FeVO4 [P-1, #2] | r2SCAN+U+rVV10 | Pugh's ratio B/G 1.86 | longitudinal sound velocity 6.27 km/s | transverse sound velocity 3.51 km/s | average elastic wave velocity vm 3.90 km/s | Debye temp. 513 K | minimum lattice thermal conductivity 1.4 W/(m·K)
ScRh6Ga5 [Cmmm, #65] | r²SCAN | ΔEf -0.8 eV atom⁻¹
ordered Cd0.5Zn0.5Te [Cm, #8] | r2SCAN+rVV10 | effective mass of holes in the b direction 0.43 m_0 | mh* (23° from c) 0.90 m_0 | hole effective mass mh* at 23° from the (100) normal 1.1 m_0
Sc2HfIr2 [P-3m1, #164] | r²SCAN | ρλ along the worst axis 15.1 ×10⁻¹⁶ Ω m²
Ti6PtSb [Pm-3] | r²SCAN | ħω_p 2.11 eV | vF,rms 1.97 ×10⁵ m/s | ρ·λ 23.9 ×10⁻¹⁶ Ω m²
ScOCl [Pmmn, #59] | r2SCAN+rVV10 | Vzz(Sc) 2.20 ×10²¹ V/m² | EFG asymmetry parameter η at the Sc site 0.73 | magnitude of the Sc quadrupole coupling constant 11.7 MHz | Sc NQR frequency ν_NQR (highest line) 2.37 MHz | Vzz(O) -0.23 ×10²¹ V/m² | EFG asymmetry parameter η at the O site 0.85
Ag7Zn3Ga2 [Fmmm] | r²SCAN | calculated band-gap energy 0.0 eV
MnCrO3 [P-1, #2] | r2SCAN+U | C24 14.9 GPa | C25 -11.8 GPa | C26 0.4 GPa | C34 34.9 GPa | C35 -17.1 GPa | C36 -0.6 GPa
Ca3BiRu4O14 [R-3m, #166] | r²SCAN | shear modulus μ 97.8 GPa | Young's modulus (Y) 246 GPa | Poisson ratio (ν) 0.26 | crystal density 6.02 g/cc | K 169 GPa | universal anisotropy 0.05
BaAgPuO5 [C2/c, #15] | r²SCAN | energy above the convex hull 63 meV atom⁻¹ | cohesive energy 5.04 eV atom⁻¹ | crystal density 6.73 g/cc | formation enthalpy with spin-orbit coupling -2.313 eV atom⁻¹
ZrTi2Rh2In3 [Amm2, #38] | r²SCAN | number of electrons in occupied 4d states per Zr atom 3.0 | EF-referenced center of mass of the occupied Zr 4d partial DOS -2.56 eV | number of electrons in occupied 3d states per Ti atom 2.8 | EF-referenced center of mass of the occupied Ti 3d partial DOS -2.00 eV | number of electrons in occupied 4d states per Rh atom 8.3 | EF-referenced center of mass of the occupied Rh 4d partial DOS -3.15 eV
C16H14Cu2I2N4S2 [P21/c, #14] | r2SCAN+rVV10 | magnitude of the S quadrupole coupling constant 35.1 MHz | S NQR frequency ν_NQR (highest line) 19.6 MHz | Vzz(I) 26.8 ×10²¹ V/m² | EFG asymmetry parameter η at the I site 0.50 | magnitude of the I quadrupole coupling constant 446 MHz | I NQR frequency ν_NQR (highest line) 128 MHz
YScMg2Au4 [R-3m, #166] | r²SCAN | interband imaginary permittivity ε″ at 0.5 eV 102 | interband imaginary permittivity ε″ at 0.75 eV 37 | interband imaginary permittivity ε″ at 1 eV 18 | interband imaginary permittivity ε″ at 1.25 eV 11 | interband imaginary permittivity ε″ at 1.5 eV 7.3 | interband imaginary permittivity ε″ at 2 eV 5.6
ordered Hf0.5Zr0.5Zn [P4/mmm, #123] | r²SCAN | interband imaginary permittivity ε″ at 0.5 eV 47 | interband imaginary permittivity ε″ at 0.75 eV 42 | interband imaginary permittivity ε″ at 1 eV 30 | interband imaginary permittivity ε″ at 1.25 eV 25 | interband imaginary permittivity ε″ at 1.5 eV 28 | interband imaginary permittivity ε″ at 2 eV 27
Ba2AgPtO6 [I4/m, #87] | r²SCAN | net magnetic moment μ 0.3 μB per atom
BaInAsO [Pmc21, #26] | r2SCAN+rVV10 | average Ba Bader charge 1.46 e | average In Bader charge 1.14 e | average As Bader charge -1.25 e | average O Bader charge -1.35 e
BaLaAlO4 [P212121, #19] | r²SCAN | linear pressure coefficient of Eg 29.5 meV/GPa | calculated volumetric deformation potential of the energy gap -3.33 eV | calculated slope of the minimum direct gap vs. ln(V/V0) -3.66 eV | K 113 GPa
CuFeAlO4 [P21, #4] | r2SCAN+U | ΔEf -2.0 eV atom⁻¹
Cs2ZrF6 [P-3m1, #164] | r²SCAN | bulk elastic modulus 25 GPa
Ca2PbF8 [C2/m, #12] | r2SCAN with spin–orbit coupling | valence-band spin splitting Δv 0.00 meV | valence-band spin-splitting strength αv 0.00 eV Å | spin-orbit-induced spin splitting in the conduction band 0.00 meV | CB spin-splitting coefficient α 0.00 eV Å
La2PdAl6Si4 [R-3m, #166] | r²SCAN | shear modulus μ 46.9 GPa | Young's modulus (Y) 119 GPa | Poisson ratio (ν) 0.27 | crystal density 4.06 g/cc | K 85.3 GPa | universal anisotropy 0.37
Y3Rh4Ga2 [C2/m, #12] | r²SCAN | Vzz(Ga) 10.4 ×10²¹ V/m² | EFG asymmetry parameter η at the Ga site 0.39 | magnitude of the Ga quadrupole coupling constant 43.1 MHz | Ga NQR frequency ν_NQR (highest line) 22.1 MHz
Ba2PtSi3 [Fmmm, #69] | r²SCAN | ħω_p 2.79 eV | vF,rms 3.78 ×10⁵ m/s | ρ·λ 27.7 ×10⁻¹⁶ Ω m² | minimum plasma frequency 1.43 eV | maximum Drude plasma frequency 3.33 eV | product of resistivity and electron mean free path along the most favourable axis 19.9 ×10⁻¹⁶ Ω m²
Rb2FeI4 [P21, #4] | r2SCAN+U+rVV10 | VB1–VB2 splitting in the spin channel of the VBM 0.03 eV